Simulation summary

Crystal & Case & Functional & Final length of the Zn-As bond formed in the reaction [Å] & Final length of the C-Al bond formed in the reaction [Å] \\
\hline
pristine AlAs(110) & reaction Zn(C2H5)2(g) → ZnC2H5* + C2H5* (dissociative adsorption; ZnC2H5 goes to the As atom and C2H5 to the Al atom) at two bonded surface atoms (bare Al and bare As), periodic cell with a 1.36 nm² cross section & r2SCAN+rVV10 & 2.33 & 1.97 \\